Simulation summary

Sc3Pd2Zn3 [No. 189], neutral Zn self-interstitial, 24-atom cell, from the pure elements by PET-OMat-S (machine-learned potential) → formation energy -0.5 eV
AlBr4 [No. 2] by HSE06+D3(BJ) → calculated largest energy gap near the Fermi level 3.466 eV, calculated HOMO-LUMO energy gap ΔE_HL 3.466 eV